LaIn3 in Pm-3m, +1.5% uniaxial strain along [110] by PET-OMAD-S (machine-learned potential) → strain energy 1.129 meV atom⁻¹, uniaxial stress (+ tensile, − compressive) 0.921 GPa
Zr2TaNbN4 in P-6m2 by PBEsol → mean atomic volume 11.0 Å3/atom
antifluorite K2Te, at 3 GPa by LDA → calculated E_gap 2.44 eV
BeZnSe2 in R3m, (0001) plane strained biaxially by +1.5%, remaining dimensions unchanged by r2SCAN → directionally averaged hole effective mass (harmonic mean) 0.366 m_e, strain energy 4.390 meV atom⁻¹, mean in-plane normal stress in the tension-positive convention 2.423 GPa
NaBiSe2 in R-3m by PET-OMAD-S (machine-learned potential) → bulk elastic modulus 36 GPa
NaSbF6 in Fm-3m by PBE → calculated E_gap 5.28 eV
NiRuAl2 in P4/mmm by PBEsol → lowest Γ-point phonon frequency excluding acoustic modes (imaginary reported as negative) 166.9 cm⁻¹, basal-plane resistivity due to electron-phonon scattering at 300 K 8.915 micro-ohm cm, c-axis resistivity due to electron-phonon scattering at 300 K 9.003 micro-ohm cm, electron-phonon coupling constant λ 0.199, electronic mean free path at T = 300 K 16.63 nm
cubic CdF2, +2.4% equibiaxial strain in (001) by PBEsol (remark: doubtful) → directionally averaged hole effective mass (harmonic mean) 2.659 m_e
rock-salt LaSe by PBEsol → DOS within ~0.2 eV of E_F 0.607 states/eV per atom, avg. Fermi velocity v_F 6.720 10⁵ m/s, intraband plasma frequency ω_p (isotropic average) 5.501 eV, ρ_0λ averaged over transport directions 11.73 10⁻¹⁶ Ω m²
SrGaSnH in P3m1, lattice fixed to that of BaGaSnH by PBEsol → calculated E_g^dir 0.209 eV
GaAlSb2 in P-4m2, +2.4% biaxial strain in the (001) plane, other dimensions held by PBEsol+D3(BJ) (remark: doubtful: the gap is so narrow that the bands may be inverted) → directionally averaged hole effective mass (harmonic mean) 0.072 m_e
B2 TiRu in Pm-3m, +1% equibiaxial strain in (001) by PBEsol → basal-plane resistivity due to electron-phonon scattering at 300 K 5.473 micro-ohm cm, c-axis resistivity due to electron-phonon scattering at 300 K 5.420 micro-ohm cm, electron-phonon coupling constant λ 0.141, electronic mean free path at T = 300 K 33.08 nm